Simulation summary

Zr₄N₃ in R-3m by PET-MAD-S 1.6 (machine-learned potential) → average volume per atom 14.2 Å^3/atom
NbRh₂Zn in P4/mmm by PET-MAD-S 1.6 (machine-learned potential) → formation energy per atom -0.53 eV/atom
LiSb₃O₄Cl₂ in Amm2, (100) biaxial strain, ε = +1% by HSE06 (remark: without LO-TO splitting) → highest Γ-point phonon frequency 585 cm⁻¹
ordered Mg₀.₇₅Zn₀.₂₅Se in I-42m by MS-B86bl → average electron effective mass 0.20 m_e